Calculated properties

| formula | space group | functional | phonon-limited resistivity at 300 K [μΩ cm] |
|---|---|---|---|
| NiRh$_2$Zn$_3$ | P4/mmm | DFT-r2SCAN | 5.8 |